Relaxed structures from a DFT study of Si on C's site near the interface of SiO2 on 4H-SiC(1-100)

They can include metastable forms and reference structures, such as a clean host or a free molecule. Learned potentials proposed many of the starting structures, and made any amorphous part.

A periodic cell (C79H4O69Si113, charge +3, net moment 1 μB), relaxed in HSE06:
265
Lattice="12.3112 0 0 0 10.0772 0 -0.1149 0.7693 25.09" pbc="T T T"
Si 7.622 5.184 0.152
Si 4.537 5.287 0.176
C 7.765 7.096 0.218
C 1.505 7.191 0.249
C 4.624 7.204 0.16
H 3.056 10.036 0.184
Si 10.792 5.234 0.343
Si 1.516 5.306 0.323
C 10.743 7.119 0.397
Si 9.568 2.723 0.763
C 9.171 4.516 1.03
Si 3.052 2.803 1.121
C 6.106 4.571 1.077
Si 3.074 7.762 1.147
Si 6.166 7.764 1.082
Si 6.025 2.722 1.186
C 0.006 4.573 1.181
C 3.056 4.687 1.196
Si 9.2 7.749 1.25
Si -0.002 7.753 1.215
C 3.054 9.633 1.205
C 12.248 9.645 1.22
C 6.175 9.675 1.184
Si 0.061 2.72 1.264
C 9.19 9.68 1.261
C 1.573 2.087 2.035
C 4.546 2.1 2.033
C 10.795 2.075 2.015
Si 1.535 0.195 2.08
Si 4.584 0.199 2.059
Si 10.748 0.187 2.146
Si 7.625 0.134 2.158
O 7.414 1.988 2.202
Si 6.101 5.223 2.894
Si 9.189 5.169 2.894
C 3.057 7.14 2.925
C 6.146 7.116 2.866
Si 12.294 5.217 2.978
Si 3.05 5.256 2.968
C 9.201 7.076 2.962
C 12.292 7.108 2.956
Si 1.519 2.712 3.846
Si 4.554 2.717 3.836
Si 10.736 2.711 3.817
C 7.644 4.549 3.754
C 1.515 4.596 3.844
C 4.586 4.6 3.813
C 10.727 4.583 3.794
Si 4.597 7.746 3.811
Si 7.657 7.709 3.835
C 1.502 9.635 3.831
C 4.592 9.637 3.817
Si 7.621 2.696 3.897
Si 1.523 7.745 3.852
Si 10.748 7.716 3.858
C 7.661 9.623 3.873
C 10.74 9.613 3.865
Si 3.046 0.18 4.729
Si 6.104 0.172 4.749
Si 12.285 0.179 4.748
C 3.038 2.076 4.709
C 6.099 2.068 4.695
C 9.186 2.062 4.658
C 12.267 2.077 4.684
Si 9.209 0.165 4.757
Si 1.505 5.225 5.636
Si 4.582 5.225 5.605
Si 7.657 5.208 5.595
Si 10.732 5.218 5.605
C 1.51 7.117 5.612
C 4.593 7.118 5.578
C 7.661 7.101 5.587
C 10.744 7.106 5.609
Si 3.033 2.702 6.494
Si 6.115 2.7 6.487
Si 9.2 2.699 6.495
Si 12.266 2.703 6.487
C 3.048 4.59 6.496
C 6.118 4.583 6.456
C 9.199 4.582 6.465
C 12.261 4.59 6.486
Si 3.054 7.736 6.504
Si 6.125 7.732 6.493
Si 9.204 7.73 6.504
Si 12.278 7.735 6.519
C 3.041 9.624 6.485
C 6.125 9.62 6.49
C 9.208 9.622 6.502
C 12.277 9.623 6.499
C 1.484 2.073 7.347
C 4.58 2.068 7.325
C 7.66 2.07 7.34
C 10.738 2.078 7.373
Si 1.501 10.256 7.392
Si 4.58 10.251 7.376
Si 7.666 10.253 7.387
Si 10.747 10.256 7.409
Si 6.117 5.218 8.245
C 6.139 7.107 8.243
Si 3.047 5.218 8.297
Si 9.203 5.22 8.27
Si 12.254 5.22 8.29
C 3.056 7.11 8.271
C 9.205 7.112 8.261
C 12.267 7.111 8.285
Si 1.476 2.692 9.133
Si 4.586 2.699 9.09
Si 7.66 2.701 9.129
C 1.481 4.581 9.142
C 7.651 4.586 9.086
C 4.59 9.607 9.122
C 7.676 9.625 9.141
Si 10.744 2.707 9.188
C 4.603 4.587 9.16
C 10.72 4.597 9.199
Si 1.507 7.737 9.162
Si 4.616 7.724 9.154
Si 7.67 7.741 9.159
Si 10.725 7.741 9.192
C 1.495 9.623 9.153
C 10.751 9.63 9.171
C 3.043 2.039 9.901
C 6.105 2.062 9.947
C 9.191 2.072 10.009
Si 3.053 10.22 10.017
Si 6.123 10.257 9.999
C -0.025 2.091 10.096
Si -0.029 10.264 10.091
Si 9.212 10.267 10.052
Si 7.641 5.228 10.845
Si 1.474 5.229 10.92
C 1.511 7.119 10.926
C 4.66 7.106 10.926
C 7.675 7.127 10.929
Si 4.643 5.214 10.985
Si 10.71 5.251 11.021
C 10.703 7.144 10.985
Si 3.028 2.693 11.607
Si 6.061 2.67 11.71
C 3.026 4.58 11.731
Si 9.204 2.679 11.79
C 6.201 4.542 11.844
C 9.113 4.557 11.773
Si 3.104 7.69 11.774
Si -0.037 7.758 11.806
Si 6.17 7.8 11.831
C 3.069 9.561 11.787
C 6.133 9.672 11.754
C 9.216 9.691 11.831
Si -0.02 2.747 11.925
C -0.054 4.643 11.918
Si 9.166 7.815 11.874
C -0.025 9.621 11.876
C 1.608 2.044 12.645
C 4.508 2.085 12.575
C 7.598 2.116 12.625
Si 4.586 10.274 12.647
C 10.729 2.082 12.704
Si 1.565 10.216 12.689
Si 7.643 10.329 12.667
Si 10.756 10.288 12.789
O 8.688 4.939 13.121
O 3.275 6.915 13.219
O 12.229 7.098 13.299
Si 2.98 5.327 13.443
Si 7.151 4.443 13.515
O 6.378 7.497 13.451
O 8.96 7.562 13.498
Si 0.073 5.505 13.61
H 10.658 2.473 13.728
O 2.117 2.523 13.92
O 7.308 2.83 13.859
Si 3.757 2.772 14.115
H 4.627 9.82 14.05
O 1.553 5.239 14.178
O 1.728 9.702 14.212
O 7.602 9.722 14.176
O 3.996 4.396 14.307
Si 7.647 8.096 14.328
O 10.818 9.826 14.357
O 6.635 5.119 14.849
O 11.375 5.096 14.796
O 4.194 2.077 15.476
O 2.788 7.734 15.749
Si 1.761 8.995 15.662
O 7.644 7.83 15.922
Si 11.183 9.414 15.884
O 0.233 8.531 15.96
O 11.013 3.113 16.445
Si 11.339 4.697 16.36
Si 6.109 5.156 16.373
O 5.074 6.4 16.468
O 9.951 8.687 16.602
O 2.287 10.096 16.739
O 11.499 0.624 16.793
Si 3.985 7.517 16.832
Si 4.212 2.831 16.908
O 5.499 3.776 16.951
O 2.969 3.85 17.096
O 0.458 4.932 17.123
O 10.143 5.47 17.104
O 4.623 9.012 17.104
O 7.433 5.262 17.248
Si 8.499 8.367 17.222
Si 11.699 2.045 17.435
O 0.932 2.426 17.701
Si 3.593 10.15 17.704
Si 1.539 3.923 17.805
O 4.192 1.564 17.922
Si 8.8 5.558 17.989
O 7.781 9.66 17.959
O 3.252 7.1 18.228
O 8.661 7.16 18.332
O 11.039 2.164 18.914
O 8.892 4.406 19.162
O 3.181 9.608 19.183
O 1.795 4.32 19.36
Si 3.323 8.035 19.54
Si 8.007 10.239 19.477
O 9.575 9.818 19.646
O 7.9 1.825 19.791
O 4.792 7.792 20.175
Si 8.567 3.285 20.294
O 11.667 8.18 20.412
Si 11.293 2.18 20.49
O 2.073 7.647 20.479
O 6.998 9.368 20.468
Si 1.214 4.351 20.845
Si 10.659 9.415 20.752
Si 6.099 8.119 21.04
O 11.528 0.68 21.068
O 9.919 2.813 21.103
O 0.187 3.104 21.059
O 0.399 5.745 21.068
Si 0.61 7.354 21.063
O 6.957 6.744 21.243
O 7.85 4.23 21.468
O 2.431 4.151 21.947
O 9.677 9.089 22.004
Si 7.804 5.71 22.147
O 9.23 6.509 22.455
O 5.504 8.391 22.528
O 0.633 7.858 22.604
Si 9.344 8.003 23.104
O 2.941 9.029 23.16
Si 2.756 4.511 23.478
Si 1.42 8.763 23.641
Si 4.492 8.957 23.61
Si 10.863 3.301 23.739
O 7.282 5.49 23.696
O 0.711 10.277 23.665
O 4.093 5.433 23.765
O 4.994 10.53 23.766
O 7.688 1.075 23.927
O 1.451 5.387 23.937
O 10.486 1.349 23.988
H 10.834 5.687 23.99
O 7.97 8.336 23.959
O 10.603 8.309 24.118
Si 12.048 0.984 24.634
Si 6.174 1.145 24.592
O 2.887 3.268 24.572
O -0.023 2.712 24.714
Si 8.987 1.372 24.829
O 6.054 2.763 24.84

A periodic cell (C79H4O69Si113, charge +2), relaxed in HSE06:
265
Lattice="12.3112 0 0 0 10.0772 0 -0.1149 0.7693 25.09" pbc="T T T"
Si 7.624 5.179 0.174
Si 4.533 5.285 0.182
C 7.763 7.091 0.219
C 4.623 7.203 0.166
H 3.05 10.036 0.191
Si 1.509 5.312 0.337
C 1.504 7.196 0.25
Si 10.781 5.2 0.413
C 10.749 7.093 0.394
Si 9.691 2.757 0.629
Si 3.047 2.801 1.132
C 9.153 4.527 1.061
C 6.1 4.567 1.085
Si 3.07 7.765 1.149
Si 6.168 7.767 1.082
Si 6.033 2.714 1.196
C 0.021 4.568 1.212
C 3.054 4.688 1.202
Si -0.006 7.771 1.209
Si 9.203 7.76 1.243
C 3.053 9.634 1.212
C 6.174 9.673 1.195
C 12.252 9.658 1.219
Si 0.053 2.695 1.256
C 9.179 9.682 1.276
C 1.578 2.089 2.048
C 4.545 2.101 2.039
C 10.799 2.075 2.021
Si 1.525 0.197 2.077
Si 4.583 0.199 2.059
Si 10.744 0.194 2.139
Si 7.632 0.137 2.16
O 7.387 1.98 2.226
Si 6.097 5.221 2.897
Si 9.176 5.168 2.893
C 3.054 7.141 2.93
C 6.144 7.115 2.87
Si 12.294 5.219 2.987
Si 3.046 5.257 2.972
C 9.199 7.078 2.962
C 12.289 7.113 2.958
Si 1.515 2.711 3.844
Si 4.55 2.716 3.837
Si 10.728 2.707 3.796
C 7.635 4.547 3.767
C 4.582 4.6 3.82
C 10.721 4.585 3.799
Si 1.517 7.749 3.849
Si 4.595 7.747 3.81
Si 7.658 7.713 3.832
C 1.501 9.637 3.836
C 4.589 9.638 3.823
Si 7.615 2.691 3.889
C 1.515 4.598 3.857
Si 10.744 7.72 3.855
C 7.654 9.624 3.881
C 10.738 9.614 3.87
Si 3.041 0.181 4.728
Si 6.101 0.173 4.75
Si 12.28 0.181 4.743
C 3.035 2.076 4.717
C 6.094 2.069 4.705
C 9.181 2.063 4.661
C 12.261 2.079 4.687
Si 9.207 0.166 4.753
Si 1.502 5.225 5.638
Si 4.578 5.225 5.605
Si 7.653 5.206 5.593
Si 10.728 5.217 5.599
C 1.507 7.117 5.616
C 4.59 7.118 5.582
C 7.658 7.1 5.589
C 10.741 7.106 5.611
Si 3.03 2.702 6.494
Si 6.111 2.699 6.487
Si 9.196 2.698 6.487
Si 12.262 2.703 6.48
C 3.045 4.591 6.503
C 6.114 4.583 6.463
C 9.195 4.582 6.469
C 12.257 4.59 6.49
Si 3.051 7.737 6.502
Si 6.123 7.732 6.49
Si 9.202 7.73 6.5
Si 12.274 7.736 6.516
C 3.039 9.625 6.489
C 6.121 9.62 6.495
C 9.204 9.622 6.505
C 12.274 9.624 6.501
C 4.577 2.069 7.33
C 7.657 2.07 7.343
C 1.48 2.074 7.35
C 10.735 2.078 7.375
Si 1.497 10.257 7.389
Si 4.577 10.251 7.375
Si 7.663 10.253 7.384
Si 10.744 10.257 7.404
Si 6.114 5.218 8.244
C 6.136 7.107 8.246
Si 3.045 5.218 8.296
Si 9.2 5.22 8.266
Si 12.251 5.22 8.286
C 3.054 7.111 8.274
C 9.202 7.112 8.263
C 12.265 7.112 8.286
Si 1.473 2.692 9.13
Si 4.583 2.699 9.089
Si 7.657 2.701 9.125
C 1.477 4.581 9.144
C 7.649 4.586 9.088
C 4.587 9.607 9.125
C 7.673 9.625 9.142
Si 10.74 2.707 9.183
C 4.6 4.587 9.164
C 10.717 4.597 9.201
Si 1.504 7.737 9.16
Si 4.614 7.724 9.153
Si 7.667 7.74 9.157
Si 10.722 7.741 9.188
C 1.492 9.623 9.155
C 10.748 9.631 9.171
C 3.039 2.039 9.903
C 6.103 2.062 9.948
C 9.188 2.072 10.009
Si 3.05 10.22 10.016
Si 6.121 10.257 9.996
Si 9.209 10.267 10.047
C -0.028 2.091 10.097
Si -0.032 10.264 10.088
Si 7.639 5.228 10.842
Si 1.471 5.229 10.918
C 1.509 7.119 10.927
C 4.659 7.106 10.928
C 7.672 7.126 10.93
Si 4.64 5.214 10.984
Si 10.707 5.251 11.018
C 10.701 7.144 10.985
Si 3.025 2.693 11.605
Si 6.06 2.67 11.706
C 3.023 4.581 11.731
Si 9.202 2.679 11.787
C 6.199 4.542 11.843
C 9.111 4.557 11.773
Si 3.101 7.69 11.773
Si -0.039 7.758 11.804
Si 6.168 7.8 11.831
C 3.066 9.561 11.789
C 6.131 9.673 11.754
C 9.213 9.691 11.827
Si -0.023 2.747 11.923
C 12.254 4.643 11.919
Si 9.165 7.815 11.87
C -0.026 9.621 11.875
C 1.606 2.044 12.645
C 4.505 2.085 12.574
C 7.596 2.116 12.623
Si 4.584 10.274 12.646
C 10.726 2.08 12.704
Si 1.562 10.216 12.689
Si 7.641 10.329 12.663
Si 10.753 10.285 12.784
O 8.686 4.938 13.122
O 3.272 6.915 13.219
O 12.228 7.099 13.298
Si 2.976 5.327 13.441
Si 7.148 4.441 13.509
O 6.379 7.502 13.453
O 8.961 7.562 13.496
Si 0.07 5.506 13.609
H 10.656 2.47 13.729
O 2.115 2.523 13.921
O 7.307 2.829 13.859
H 4.625 9.823 14.05
Si 3.756 2.773 14.112
O 1.551 5.239 14.177
O 1.724 9.71 14.216
O 7.603 9.725 14.174
O 3.993 4.396 14.306
Si 7.65 8.1 14.326
O 10.811 9.81 14.347
O 6.625 5.118 14.838
O 11.375 5.103 14.801
O 4.197 2.079 15.473
O 2.791 7.738 15.742
Si 1.759 8.995 15.663
O 7.657 7.836 15.919
Si 11.191 9.414 15.876
O 0.233 8.518 15.951
O 11.028 3.118 16.445
Si 11.344 4.702 16.365
Si 6.106 5.16 16.364
O 5.075 6.408 16.455
O 9.958 8.71 16.616
O 11.549 0.637 16.742
O 2.283 10.091 16.748
Si 3.989 7.526 16.824
Si 4.209 2.836 16.904
O 5.496 3.783 16.949
O 2.967 3.856 17.081
O 0.463 4.945 17.125
O 10.144 5.468 17.107
O 4.627 9.021 17.087
O 7.435 5.275 17.226
Si 8.504 8.373 17.228
Si 11.712 2.043 17.433
O 0.936 2.446 17.724
Si 3.597 10.151 17.705
Si 1.547 3.943 17.816
O 4.187 1.569 17.917
Si 8.795 5.556 17.988
O 7.774 9.657 17.962
O 3.262 7.108 18.22
O 8.663 7.16 18.328
O 11.024 2.104 18.891
O 8.861 4.4 19.148
O 3.206 9.605 19.186
O 1.836 4.367 19.355
Si 3.338 8.03 19.544
Si 8.002 10.231 19.487
O 9.567 9.805 19.65
O 7.876 1.814 19.782
O 4.806 7.771 20.169
Si 8.554 3.274 20.287
O 11.682 8.179 20.397
Si 11.285 2.167 20.475
O 2.084 7.645 20.471
O 6.992 9.355 20.471
Si 1.217 4.353 20.833
Si 10.658 9.401 20.756
O 0.211 3.089 20.952
O 11.518 0.67 21.064
O 9.913 2.811 21.05
O 0.408 5.75 21.063
Si 0.621 7.36 21.066
Si 6.102 8.105 21.055
O 6.965 6.735 21.263
O 7.827 4.212 21.46
O 2.416 4.147 21.956
O 9.674 9.02 21.984
Si 7.796 5.681 22.167
O 9.236 6.449 22.476
O 5.489 8.382 22.53
O 0.651 7.882 22.596
Si 9.351 7.956 23.108
O 2.943 9.046 23.169
Si 2.743 4.509 23.489
Si 4.491 8.962 23.622
Si 10.982 3.776 23.714
O 7.273 5.472 23.715
Si 1.414 8.798 23.651
O 0.718 10.302 23.688
O 4.078 5.438 23.769
O 5.013 10.525 23.773
O 7.699 1.06 23.947
O 10.469 1.136 24.024
O 1.437 5.384 23.95
H 10.937 5.633 24.02
O 7.978 8.31 23.953
O 10.627 8.208 24.096
Si 12.001 1.028 24.614
Si 6.197 1.141 24.602
O 2.889 3.27 24.58
O -0.019 2.737 24.746
Si 9.035 1.379 24.816
O 6.051 2.757 24.85

A periodic cell (C79H4O69Si113, charge +1, net moment 1 μB), relaxed in HSE06:
265
Lattice="12.3112 0 0 0 10.0772 0 -0.1149 0.7693 25.09" pbc="T T T"
Si 7.602 5.174 0.143
Si 4.472 5.331 0.145
C 4.574 7.205 0.13
C 7.767 7.068 0.18
C 1.493 7.187 0.233
H 3.028 10.032 0.174
Si 10.8 5.167 0.33
Si 1.478 5.305 0.317
C 10.769 7.032 0.349
Si 5.846 2.798 0.888
C 6.016 4.649 0.991
Si 6.141 7.737 1.023
Si 2.981 2.799 1.125
Si 9.489 2.794 1.073
C 9.166 4.582 1.108
Si 3.05 7.773 1.126
C 6.137 9.609 1.115
C 9.242 9.58 1.149
Si 0.042 2.645 1.165
C -0.002 4.529 1.187
C 3.02 4.688 1.188
Si 9.239 7.705 1.186
Si 12.297 7.759 1.183
C 3.042 9.635 1.198
C 12.252 9.634 1.198
Si 4.593 0.2 2.011
C 4.505 2.109 1.978
Si 7.569 2.106 2.033
Si 1.509 0.189 2.055
Si 10.742 0.158 2.096
C 1.536 2.081 2.056
C 10.809 2.065 2.088
Si 7.686 9.999 2.069
C 6.154 7.114 2.841
Si 6.101 5.22 2.868
Si 9.198 5.218 2.936
C 3.061 7.147 2.915
C 9.221 7.101 2.949
C 12.293 7.103 2.942
Si 12.294 5.204 2.961
Si 3.047 5.261 2.952
Si 1.526 2.712 3.835
Si 4.581 2.72 3.788
C 1.52 4.601 3.849
C 4.591 4.604 3.801
C 10.736 4.589 3.823
C 7.651 4.671 3.845
Si 1.522 7.75 3.831
Si 7.671 7.693 3.839
Si 10.759 7.732 3.844
Si 4.612 7.758 3.781
C 1.51 9.638 3.828
C 4.609 9.654 3.796
Si 10.762 2.708 3.861
C 7.681 9.567 3.874
C 10.744 9.627 3.856
Si 7.699 2.827 4.075
Si -0.019 0.187 4.734
Si 3.06 0.189 4.704
Si 6.138 0.182 4.713
Si 9.212 0.175 4.749
C -0.015 2.084 4.721
C 3.062 2.086 4.699
C 6.108 2.084 4.722
C 9.248 2.08 4.784
Si 1.513 5.232 5.627
Si 4.596 5.234 5.588
Si 10.745 5.231 5.612
Si 7.666 5.264 5.636
C 1.519 7.125 5.609
C 4.609 7.132 5.567
C 7.676 7.13 5.623
C 10.752 7.121 5.612
Si -0.023 2.712 6.501
Si 3.052 2.711 6.478
Si 6.12 2.711 6.501
C 3.061 4.602 6.495
C 6.124 4.598 6.475
C 9.214 4.601 6.498
C 12.276 4.601 6.502
Si -0.023 7.746 6.511
Si 3.067 7.747 6.486
Si 6.136 7.757 6.488
Si 9.219 7.754 6.51
C -0.023 9.635 6.501
C 3.056 9.636 6.478
C 6.137 9.642 6.484
C 9.224 9.639 6.513
Si 9.241 2.711 6.55
C 4.587 2.081 7.342
C 1.509 2.084 7.36
C 7.673 2.086 7.365
C 10.775 2.092 7.427
Si 1.516 10.266 7.381
Si 4.593 10.265 7.363
Si 7.678 10.268 7.382
Si 10.763 10.271 7.412
Si 6.124 5.232 8.249
C 6.148 7.123 8.249
Si 3.06 5.228 8.288
Si 9.218 5.236 8.282
Si 12.267 5.231 8.292
C -0.033 7.123 8.29
C 3.068 7.122 8.268
C 9.219 7.127 8.277
Si 1.495 2.702 9.135
Si 4.595 2.71 9.096
Si 7.67 2.714 9.139
C 1.495 4.592 9.149
C 7.661 4.601 9.101
Si 4.625 7.737 9.15
C 4.601 9.62 9.123
C 7.687 9.639 9.147
Si 10.766 2.719 9.211
C 4.611 4.599 9.172
C 10.735 4.61 9.221
Si 1.52 7.747 9.157
Si 7.68 7.754 9.159
Si 10.739 7.753 9.195
C 1.508 9.634 9.155
C 10.764 9.642 9.182
C 3.056 2.049 9.916
C 6.114 2.074 9.961
C 9.203 2.085 10.026
Si 3.066 10.23 10.014
Si 6.134 10.269 9.997
C -0.002 2.101 10.118
Si -0.015 10.274 10.093
Si 9.223 10.279 10.053
Si 1.486 5.238 10.921
Si 7.652 5.239 10.851
C 1.523 7.129 10.93
C 4.67 7.117 10.929
C 7.685 7.138 10.935
Si 4.651 5.224 10.987
Si 10.722 5.262 11.03
C 10.716 7.155 10.996
Si 3.039 2.702 11.615
Si 6.072 2.679 11.716
C 3.037 4.59 11.74
Si 9.215 2.69 11.801
C 9.123 4.569 11.788
Si 3.114 7.699 11.775
Si -0.025 7.766 11.811
Si 6.179 7.809 11.83
C 3.079 9.571 11.791
C 6.143 9.682 11.758
C 9.226 9.701 11.836
Si -0.005 2.756 11.934
C 6.21 4.552 11.853
C -0.04 4.652 11.928
Si 9.178 7.825 11.874
C -0.012 9.629 11.884
C 4.519 2.094 12.587
C 7.608 2.124 12.636
Si 4.596 10.283 12.649
C 1.621 2.054 12.658
C 10.742 2.09 12.716
Si 1.575 10.225 12.692
Si 7.653 10.335 12.67
Si 10.767 10.295 12.793
O 8.694 4.945 13.139
O 3.285 6.923 13.222
O 12.243 7.104 13.307
Si 2.99 5.335 13.447
Si 7.155 4.448 13.52
O 6.388 7.505 13.454
O 8.972 7.568 13.5
Si 0.085 5.51 13.616
H 10.674 2.477 13.742
O 2.128 2.527 13.936
O 7.314 2.836 13.871
Si 3.768 2.78 14.124
H 4.637 9.828 14.052
O 1.565 5.249 14.188
O 1.734 9.717 14.218
O 7.611 9.725 14.181
O 4.003 4.404 14.317
Si 7.658 8.099 14.329
O 10.822 9.828 14.361
O 11.387 5.092 14.8
O 6.628 5.118 14.852
O 4.203 2.083 15.485
O 2.794 7.743 15.737
Si 1.763 9.001 15.663
O 7.655 7.818 15.918
Si 11.187 9.411 15.889
O 0.238 8.527 15.954
O 11.024 3.095 16.441
Si 11.34 4.68 16.363
Si 6.104 5.159 16.377
O 5.073 6.408 16.46
O 9.955 8.677 16.6
O 2.287 10.095 16.749
O 11.511 0.617 16.793
Si 3.984 7.525 16.828
Si 4.204 2.833 16.92
O 5.486 3.785 16.962
O 2.957 3.844 17.101
O 0.454 4.923 17.128
O 10.132 5.443 17.094
O 4.624 9.019 17.094
O 7.427 5.265 17.244
Si 8.506 8.346 17.23
Si 11.694 2.034 17.459
O 0.929 2.421 17.713
Si 3.593 10.145 17.716
Si 1.531 3.919 17.83
O 4.187 1.562 17.928
Si 8.797 5.527 17.999
O 7.767 9.626 17.955
O 3.244 7.103 18.211
O 8.675 7.135 18.329
O 11.023 2.143 18.918
O 8.872 4.361 19.143
O 3.189 9.594 19.188
O 1.796 4.33 19.369
Si 3.324 8.015 19.545
Si 7.997 10.199 19.485
O 9.568 9.791 19.625
O 7.867 1.78 19.768
O 4.8 7.761 20.144
Si 8.543 3.238 20.292
O 11.683 8.167 20.342
Si 11.263 2.163 20.515
O 2.072 7.617 20.462
O 6.994 9.312 20.464
Si 10.662 9.381 20.731
Si 1.181 4.341 20.855
O 11.521 0.648 21.037
O 0.17 3.093 21.01
Si 6.099 8.056 21.045
O 9.883 2.78 21.084
O 0.379 5.745 21.051
Si 0.601 7.35 21.054
O 6.94 6.674 21.218
O 7.773 4.171 21.421
O 2.4 4.144 21.944
O 9.676 8.975 21.943
Si 7.793 5.636 22.131
O 9.227 6.417 22.368
O 5.487 8.294 22.522
O 0.604 7.897 22.567
Si 9.369 7.89 23.056
O 2.924 8.947 23.089
Si 2.702 4.513 23.481
Si 1.402 8.785 23.627
Si 4.459 8.907 23.577
O 4.052 5.423 23.75
O 7.302 5.446 23.688
O 0.785 10.304 23.691
O 4.964 10.458 23.688
O 10.515 0.841 23.895
O 7.64 0.964 23.889
O 1.427 5.429 23.914
O 8.007 8.264 23.911
H 10.71 5.466 24.026
O 10.645 8.108 24.042
Si 6.128 1.117 24.515
Si 12 1.027 24.568
Si 9.091 1.173 24.593
O 5.75 2.714 24.575
O 2.812 3.279 24.576
O 9.185 2.819 24.75
O -0.089 2.648 24.784
